Simulation summary

Formula  Space group  Case  Method  Remark  Result
orthorhombic HfN5NbTi2Zr  Imm2  under uniaxial strain of +2% in the [010] direction, other dimensions fixed  PET-OMAD-S (machine-learned potential)  -  strain energy per atom 7.062 meV per atom; σ (uniaxial, tension positive) 10.14 GPa
trigonal CN2Zr3  P-3m1  under uniaxial strain of +2.25% in the [1-100] direction, other dimensions fixed  GGA-PBEsol  -  mean NN distance 2.291 Å; shortest Zr–neighbor distance in the first coordination shell 2.280 Å; largest Zr–ligand distance in the first coordination shell 2.369 Å
SrCd2As2  P-3m1  -  HSE  -  computed bandgap 1.01 eV
Si7C  P3m1  +0.8% uniaxial strain along [11-20]  Tersoff (force field)  -  strain energy per atom 0.444 meV per atom; σ (uniaxial, tension positive) 1.017 GPa
Sn2Ge3Si7  P3m1  -  rSCAN  -  formation enthalpy 0.12 eV/atom
GaAlAsSb  R3m  -  GGA-PBE  -  average volume per atom 26.7 Å3/atom
hexagonal Al3Ni2Tb  P6/mmm  -  GGA-PBE  -  formation enthalpy -0.66 eV/atom
MoRu3  P3m1  +2% uniaxial strain along [0001]  GGA-PBE  -  N(E) within ~0.4 eV of EF 0.956 states/eV per atom; strain energy per atom 8.275 meV per atom; σ (uniaxial, tension positive) 9.352 GPa
monoclinic O9Pb3SnTi2  Pm  (001) plane strained biaxially by +0.75%  r2SCAN0  -  computed smallest direct gap 4.514 eV
Al5C3As  P63mc  -  GGA-PBE  -  N(E) within ~0.4 eV of EF 0.103 states/eV per atom
TaMoCo4  F-43m  -  EAM (force field)  without LO-TO splitting  highest optical phonon frequency at Γ 425 cm^-1
tetragonal Ca2HfO6Ru  P4/mmm  -  SevenNet-0 (machine-learned potential)  without LO-TO splitting  highest optical phonon frequency at Γ 759 cm^-1